First-principles data

Hf2N [P42/mnm, No. 136], +1.5% biaxial strain parallel to (001) by PET-MAD-S 1.6 (machine-learned potential) → strain energy Es 8.265 meV atom⁻¹, half-trace of the in-plane stress tensor (compression negative) 5.651 GPa
Al3PAsSb [Cm], +4.5% biaxial strain in the (001) plane by SevenNet-l3i5 (machine-learned potential) → strain energy Es 29.60 meV atom⁻¹, half-trace of the in-plane stress tensor (compression negative) 4.126 GPa
ordered In0.5Ga0.5P0.5As0.5 [Cm, No. 8], +3% equibiaxial strain in (001), other strain components zero by PET-OMat-S (machine-learned potential) → strain energy Es 18.22 meV atom⁻¹, half-trace of the in-plane stress tensor (compression negative) 3.624 GPa
Bi2FeAlO6 [R3, No. 146], +2.4% biaxial strain parallel to (11-20) by MACE-MPA-0 (machine-learned potential) → strain energy Es 7.290 meV atom⁻¹, half-trace of the in-plane stress tensor (compression negative) 3.769 GPa
SrMg3 [P63/mmc, No. 194], +2.25% biaxial strain parallel to (0001) by PBE (remark: doubtful) → strain energy Es 2.643 meV atom⁻¹
ZnGeN2 [R3m, No. 160], +0.8% biaxial strain parallel to (0001) by PBE → strain energy Es 1.558 meV atom⁻¹, half-trace of the in-plane stress tensor (compression negative) 2.533 GPa
rock salt TiC, +0.75% biaxial strain parallel to (001) by MEAM (force field) → strain energy Es 2.152 meV atom⁻¹, half-trace of the in-plane stress tensor (compression negative) 4.207 GPa
LaPbAlTiO6 [P42/mmc, No. 131], -2% biaxial strain parallel to (001) by PET-MAD-S 1.6 (machine-learned potential) → strain energy Es 10.79 meV atom⁻¹, half-trace of the in-plane stress tensor (compression negative) -7.783 GPa
Ba2ZrTiO6 [Amm2], +3% biaxial strain in the (001) plane by PET-OMAD-S (machine-learned potential) → strain energy Es 21.36 meV atom⁻¹, half-trace of the in-plane stress tensor (compression negative) 7.862 GPa
ordered Cd0.25Zn0.75S0.75Se0.25 [Pm, No. 6], +1% biaxial strain parallel to (001) by PBEsol → strain energy Es 1.335 meV atom⁻¹, half-trace of the in-plane stress tensor (compression negative) 1.136 GPa
ordered W0.5Mo0.5Se2 [Pmma, No. 51], +3% equibiaxial strain in (100), other strain components zero by GFN1-xTB (tight binding) → strain energy Es 18.57 meV atom⁻¹, half-trace of the in-plane stress tensor (compression negative) 4.836 GPa
trigonal Se [P3221], +1.6% biaxial strain in the (10-10) plane by PET-OMat-S+D3(BJ) (machine-learned potential) → strain energy Es 2.078 meV atom⁻¹, half-trace of the in-plane stress tensor (compression negative) 0.763 GPa